Computed values

tetragonal Y2ZnAl (P4/mmm) was studied in HSE12s, where its Debye temperature ΘD from the average sound velocity equals 352.1 K.

monoclinic NaC2O2 (C2/m) was studied in r2SCAN meta-GGA, where its Debye temperature ΘD from the average sound velocity equals 359.7 K.

LaZrAs2 (R-3m) was studied in DFT (PBEsol), where its Debye temperature ΘD from the average sound velocity equals 329.4 K.

orthorhombic In3NP2 (Imm2) was studied in PET-OMAD-S (machine-learned potential), where its Debye temperature ΘD from the average sound velocity equals 307.0 K.

monoclinic Mg4BiPN6 (Cm) was studied in DFT (PBEsol), where its Debye temperature ΘD from the average sound velocity equals 522.6 K.

NaK2Rb2F5 (C2/m) was studied in DFT (PBEsol), where its Debye temperature ΘD from the average sound velocity equals 280.1 K.

rhombohedral K2AuF (R-3m) was studied in vdW-DF2, where its Debye temperature ΘD from the average sound velocity equals 157.9 K.

tetragonal TiNbMoGe (P4mm) was studied in DFT (PBEsol), where its Debye temperature ΘD from the average sound velocity equals 428.8 K.